Simulation summary

- HfCo6Zn5, (010) film, about 12 Å thick ({110} on the underlying cubic axes): HISS (remark: doubtful: a missing or small moment may come from starting with too little spin, or none) workfunction 4.63 eV